Calculated properties

Crystal & Symmetry & Theory & Incompressibility [GPa] \\
\hline
SrCdZn$_2$Si$_2$ & #164 & HSE06 & 58 \\
Pt$_2$Cd$_3$ & #164 & PBEsol & 120 \\